DFT results

ordered AlSb0.125As0.875 [F-43m], point defect Ca_Al, an ordered alloy, on the 16e site with 4 As neighbours at a mean 2.48 Å
functional: DFT-HSE06
nearest-neighbour Ca–As distance, charge state 0: 2.78 Å
magnitude of the Ca displacement from its lattice site for defect charge 0: 0.20 Å
nearest-neighbour Ca–As distance, charge state -1: 2.75 Å
magnitude of the Ca displacement from its lattice site for defect charge -1: 0.03 Å